* LaNiAs2 (No. 63): r2SCAN absorptive part of the interband relative permittivity at 3 eV 12, absorptive part of the interband relative permittivity at 5 eV 8.4
* PdCu3Ga3 (P63/m): r2SCAN absorptive part of the interband relative permittivity at 0.5 eV 87, absorptive part of the interband relative permittivity at 0.75 eV 42, absorptive part of the interband relative permittivity at 1 eV 24, absorptive part of the interband relative permittivity at 1.25 eV 18, absorptive part of the interband relative permittivity at 1.5 eV 16, absorptive part of the interband relative permittivity at 2 eV 18